## O dangling bond (backed by one Si) with added H near the interface of SiO2 on Si(001) under 1.5% biaxial compression, 5.4 Å into the amorphous SiO2 from interface 1
r²SCAN results
remark: one site in one model; shallow levels aren't counted; a lower structure may be missing
charge state of lowest formation energy over the whole Si band gap: 0.00 e

## Ge on Si's site near the interface of HfO2/SiO2 on Si(001), 0.2 Å into the amorphous HfO2 from interface 2, the first interface of SiO2 with HfO2, at a site bonded to 4 O
TASK results
remark: one site in one model; shallow levels aren't counted
charge state of lowest formation energy over the whole Si band gap: 0.00 e